Computed values

crystal; symmetry; system; method; remark; result
gaseous WH2(CH3C(O)O)Cp; -; -; PW6B95-D3(BJ)//ωB97X-D3(BJ); -; spin-splitting energy E(S = 1) − E(S = 0) 32.0 kJ/mol
Mo(CH₂CHCHCH₂)₃* + O* → Mo(CH₂CHCHCH₂)₂* + CH₂CHCH(CH₂)O* over Mo(110) at an O precoverage of 9.1 per nm²; -; surface cell area 1.75 nm²; optB88-vdW//rev-vdW-DF2; "the same calculation in rev-vdW-DF2 missed its lab check on clean surfaces' barriers; the barrier may be too high, as the path starts above the reactants' lowest state; the layer rearranges into a higher form than its reference, and a lower one may exist; only an estimate, as no saddle converged"; activation energy relative to the separately adsorbed reactants 3.35 eV
C on Si's site with added H near the interface of SiO2 on 4H-SiC(11-20); -; 6.8 Å into the 4H-SiC from interface 1; HISS; "one site in one model; not checked against measurements"; "E_b(H) at constant q = 0 (vs. free H atom, E_b > 0 means bound) 1.79 eV; H binding energy E_B w.r.t. the free atom in the p-type limit (E_F at the VBM of 4H-SiC, positive means bound) 3.45 eV; binding energy with respect to free atomic hydrogen for a mid-gap Fermi level in 4H-SiC (positive means favourable) 1.79 eV; BE w.r.t. free H atom (positive = bound, E_F at 4H-SiC CB edge) 2.41 eV"
Na substituted at the W position in non-crystalline W₅₀Si₂₀N₃₀; -; mean across local environments, one per site; RPBE on r²SCAN geometries; "not checked against measurements; a learned potential made the glass; only 1 site gave a value; sites were chosen for an easy hop of the host's atom"; migration barrier into a neighboring W vacancy 0.72 eV
P_1 on clean MgO(100); -; -; rev-vdW-DF2; not checked against measurements; adsorption energy relative to the free atom (negative = bound) -1.278 eV
bare Pd(111); -; ordered monolayer of the phosphonic acid C12H27O3P (R-PO(OH)2 → RPO3H* + ½ H2, R = dodecyl), 4.36 molecules per nm², 2 per cell; rev-vdW-DF2; "not checked against measurements; r2SCAN+rVV10's magnetism here may be an artefact; without spin, though the layer may be magnetic"; "grafting energy per molecule from the vapour onto the ungrafted surface (favourable when negative) -1.86 eV; area-normalized reaction energy with respect to the uncoated substrate and the vapor (negative values favorable) -8.1 eV/nm²"
In₂O₃ in the Ia-3 structure with 1.56% substitution of In by Ti (4.8×10²⁰ cm⁻³); -; ordered neutral dopants, site CN = 6 (O neighbors), undoped-host lattice (r2SCAN), site sym. 2, w/o SOC; LAK on r²SCAN geometries; "not checked against measurements; another form is close in energy, and other methods may prefer it"; Fermi level position above the CBM (pristine host, same electron density, compensating jellium) 0.814 eV
freestanding (111)-oriented Hf₀.₅Zr₀.₅O₂ thin film 5 cation layers thick, cut from the ferroelectric orthorhombic Pca2_1 phase; -; polar axis c, Hf and Zr in alternating planes, 1 O²⁻ added on the positive face and 1 O²⁻ removed from the negative face per 45 Å² cell; r²SCAN+rVV10; "the same calculation in HSE06 missed its lab check; the k-mesh can miss a band edge"; IE from the bulk valence band edge (P⁺ face) 6.31 eV
zinc-blende ZnSe; F-43m; In on Zn's site, charge +1; DFT-PBEsol; -; "indium–selenium distance for the 4 closest selenium neighbors 2.58 Å; In–Se stretching force constant for the 4 nearest Se neighbors 5.9 eV/Å²"
SiH₃Cl* → SiH₃* + Cl* on NbSi₂(10-12), Si-terminated, 7.8 CH₃O nm⁻² precoverage; -; surface cell area 1.53 nm²; rev-vdW-DF2; "this method missed its lab check on clean surfaces' barriers; the saddle has no imaginary mode on a rigid slab; the surface itself rearranges; the layer rearranges into a higher form than its reference, and a lower one may exist; the barrier may be too low, as DFT didn't follow the whole path; it binds differently on the clean surface"; ΔE_a,app (covered − clean), with gas-phase reference states 2.34 eV
CHCN* → CH* + CN* on Hf/N-terminated HfN(100); -; -; RPBE//rev-vdW-DF2; not checked against measurements; surface reaction energy ΔE, each adsorbate in its own cell 1.48 eV
orthorhombic titanium monosilicide; Pnma; point defect Niᵢ; PBEsol on r²SCAN geometries; not checked against measurements; heat of solution of Ni from bulk nickel 1.33 eV